Calculated properties

[r2SCAN+rVV10] trigonal Zr₂S₃Te in P3m1, #156: minimum optical phonon frequency ω_min at the Γ point (imaginary modes negative) = 26.26 1/cm